Calculated properties

compound  symmetry  system  functional  remark  result  experiment
PbCuPF  P4/mmm  -  DFT (PBE)  -  heat of formation -0.58 eV/atom  -
InHF  F4̄3m  -  DFT-LDA  -  theoretical energy gap 0.00 eV  -
Pb₂ZrSnO₆  P4/mmm  at the lattice parameters of Pb₂RuSnO₆  DFT (PBEsol)  -  average nearest-neighbour interatomic distance 2.154 angstrom; ⟨d_NN⟩ (Zr site, 6-fold coordination) 2.010 angstrom  -
Cd₃HgS₂Se₂  P3m1  -  MACE-MPA-0 (machine-learned potential)  -  heat of formation -0.53 eV/atom  -
Ba₂MnZn₂F₁₀  C2/m  -  r2SCAN meta-GGA  -  largest atomic spin magnetic moment 4.610 μB  -
Zn₂SSe  P4̄m2  under biaxial strain of +0.75% in the (110) plane  DFT (PBE)  -  lowest zone-center optical phonon frequency (negative if imaginary) 79.02 cm-1; orientationally averaged electronic relative permittivity ε_r,∞ 6.630; direction-averaged n(0) 2.575  -
3C-carborundum  -  +1.5% uniaxial deformation along [110]  GFN1-xTB (tight binding)  doubtful: the result may have an error that comes from the set-up or the analysis  electron band mass 0.44 mₑ  unstrained SiC (zincblende, F-43m): electron mass = 0.31 m_e
Bi2OSCl2  P-4m2  -  r2SCAN+D4  -  lowest zone-center optical phonon frequency (negative if imaginary) -94.94 cm-1  -
Na2LiClBr2  P3m1  -1% biaxial strain in the (0001) plane  HSE06@PBE  -  theoretical lowest direct bandgap 5.378 eV  -
PbMn₂GeO₆  P4mm  -  DFT-LDA  -  heat of formation -1.60 eV/atom  -
Hg2MgSTe2  Imm2  +1% uniaxial strain along [100]  DFT (PBEsol)  without LO-TO splitting  highest Γ-point phonon frequency 319 cm-1  -
WSSe  -  sheet, +1.6% biaxial strain in its plane  PBEsol+SOC  -  m_h* (harmonic average over directions) 0.349 mₑ; ΔE vs. the undeformed cell 7.416 meV/atom; avg. in-plane σ_2D (tension > 0) 2.497 N/m  -